With HISS, we obtain for a Ge•(Si₂Ge) dangling bond near the relaxed Si0.25Ge0.75(001)/SiO2 boundary (1.4 Å into the Si0.25Ge0.75 from interface 1, total charge +1, reaction: Ge-H + H in a bond of the channel → bare Ge + H2) (remark: one path at one site in one model; the reactants have a lower arrangement; the same calculation in HSE06 missed its lab check) an initial-state energy relative to an isolated neutral dangling bond, gas-phase H2 and a hole at the valence-band maximum of Si0.25Ge0.75 of 0.06 eV.